[MACE-MPA-0 (machine-learned potential)] Mg₂PdO₄ [Cmmm, No. 65]: softest optical mode frequency at q = 0 (negative if unstable) = 129.2 cm-1
[SevenNet-l3i5 (machine-learned potential)] Cs₃RbS₂ [P-4m2, No. 115]: softest optical mode frequency at q = 0 (negative if unstable) = 20.55 cm-1
[PBEsol] NbCoSi [R-3m, No. 166]: softest optical mode frequency at q = 0 (negative if unstable) = 144.7 cm-1
[rVV10] C₂H₇N₃Se₂ [P-1, No. 2]: softest optical mode frequency at q = 0 (negative if unstable) = 35.50 cm-1